Simulation summary

crystal, case, functional, remark, result
cyclic adsorbate cyclo[C(CH₃)CH₂CH₂CH₂CH₂] on a Ru(0001) slab, -, rev-vdW-DF2, -, closest C(ads)–Ru(surf) contact 2.19 Å; length of the longest C-C bond within the adsorbed species 1.54 Å
the aqueous cleavage of the Si-O bond of SiF3-OB(OH)3⁻ (a cluster model of borosilicate glass) by F⁻, "3 further explicit waters, etchant at 1 mol/L, associative path", r2SCAN-D4/SMD//B3LYP-D4, this method missed its lab check; continuum solvation is poor at so high a charge, Gibbs free energy of activation ΔG‡ at 25 °C for the greatest climb from the reactants or any previously reached minimum 35.1 kJ mol⁻¹; base-10 logarithm of the per-bond Eyring rate in s⁻¹ at 25 °C and an etchant concentration of 1 mol L⁻¹ 6.6
*CHCHCH → *C₂H₂ + *CH on the Si-terminated (111) facet of NiSi₂, -, rev-vdW-DF2, this method missed its lab check, barrier height from the adsorbed reactant to the transition state 2.45 eV
"TiSi₂(131) surface step SiH₂Br(ad) → SiH₂(ad) + Br(ad) (Strukturbericht C54, Si/Ti-terminated, cell edges a < b < c)", -, RPBE//rev-vdW-DF2, not checked against measurements, ΔE_rxn (species adsorbed separately) -0.95 eV